Simulation summary

With DFT-PBEsol, we obtain for migration of the As interstitial in rhombohedral LaAlO3 (space group R-3c, No. 167) (path: the lowest for long-range travel, charge +3) (remark: an unconfirmed saddle; not checked against measurements) a migration barrier of 1.10 eV.